Simulation summary

With PBEsol, we obtain for H at the Σ11 (113)[1-10] symmetric tilt grain boundary in bcc Mo (one solute atom per 0.99 nm²) (remark: the same calculation in r2SCAN missed its lab check) a min E_seg vs. interstitial solute in bulk Mo (E_seg < 0: segregation favored) of -1.00 eV.

With PBEsol, we obtain for N at the coincidence interface of Mo(110) with Ti-terminated TiN(111) (one solute atom per 0.98 nm², matched at 14:13 surface cells, rotated by 0.8°, TiN strained by 0.2% and -2.7%) (remark: not checked against measurements; an idealized interface, with no sites tried inside the TiN) a min E_seg vs. interstitial solute in bulk Mo (E_seg < 0: segregation favored) of -2.74 eV.

Calculations on hydrogen at the coincidence-lattice interface between the (110) face of Mo and the (0001) face of Ti (one solute atom per 1.05 nm², matched at 15:14 surface cells, rotated by 0.4°, Ti strained by 1.4% and -0.6%) with r²SCAN (remark: not checked against measurements; an idealized interface, with no sites tried inside the Ti; the partner has distorted) yield a min E_seg vs. interstitial solute in bulk Mo (E_seg < 0: segregation favored) of -1.36 eV.

Calculations on N at the Mo/SiO2 coincidence phase boundary, (110) plane of Mo against the O-terminated (0001) plane of α-quartz SiO2 (one solute atom per 1.19 nm², matched at 17:6 surface cells, rotated by 4.7°, SiO2 strained by -0.9% and -4.3%) with r²SCAN (remark: not checked against measurements; an idealized interface, with no sites tried inside the SiO2; the partner has distorted) yield a min E_seg vs. interstitial solute in bulk Mo (E_seg < 0: segregation favored) of -1.70 eV.

With r²SCAN, we obtain for B at the Mo(110)/Si-terminated 3C-SiC(111) coincidence interface (most stable interstitial site, one solute atom per 0.84 nm², matched at 6:5 surface cells, rotated by 19.5°, SiC strained by 2.3% and 0.2%) (remark: not checked against measurements; an idealized interface, with no sites tried inside the SiC) a solute binding energy relative to an interstitial site in bulk Mo, negative if bound of -2.12 eV.

With r²SCAN, we obtain for C at the coincidence interface of Mo(110) with N-terminated WC-type TaN(0001) (one solute atom per 1.05 nm², matched at 15:14 surface cells, rotated by 0.4°, TaN strained by 1.4% and -0.7%) (remark: not checked against measurements; an idealized interface, with no sites tried inside the TaN) a min E_seg vs. interstitial solute in bulk Mo (E_seg < 0: segregation favored) of -2.09 eV.

With RPBE, we obtain for boron at the coincidence-lattice interface between Mo(110) and the N-terminated (000-1) face of wurtzite-structure AlN (one solute atom per 0.84 nm², matched at 6:5 surface cells, rotated by 19.5°, AlN strained by 1.4% and -0.6%) (remark: not checked against measurements; an idealized interface, with no sites tried inside the AlN) a min E_seg vs. interstitial solute in bulk Mo (E_seg < 0: segregation favored) of -1.71 eV.

With PBEsol, we obtain for C at the Mo/β-Si3N4 coincidence phase boundary, (110) plane of Mo against (0001) plane of β-Si3N4 (one solute atom per 1.05 nm², matched at 15:2 surface cells, rotated by 19.5°, Si3N4 strained by 3.6% and 1.5%) (remark: not checked against measurements; an idealized interface, with no sites tried inside the Si3N4) a min E_seg vs. interstitial solute in bulk Mo (E_seg < 0: segregation favored) of -1.56 eV.